Simulation summary

We ran transition-state theory on ωB97M-V//r2SCAN+rVV10 on the reaction O-H* + MoO2Cl2 → O-MoO2Cl* + HCl at a full inhibitor layer of (dimethylamino)trimethylsilane (bound by SiMe3(NMe2) + H* → SiC3H9* + C2H7N; 3.1 per nm²) on monoclinic HfO2(-111) hydroxylated to 2.3 OH/nm² at terminal sites and 2.3 OH/nm² at bridging sites (1.31 nm² cell, gas at 10 Pa) (remark: not checked against measurements; from a constrained structure, not a true saddle; the products lie above the transition state; with estimated vibrations) and found that its log10 of the net rate per site in s⁻¹ at 250 °C, for this reaction in the absence of competing ones is -10.9, its log10 of the net rate per site in s⁻¹ at 400 °C, for this reaction in the absence of competing ones is -8.3 and its log10 of the net rate per site in s⁻¹ at 550 °C, for this reaction in the absence of competing ones is -6.7.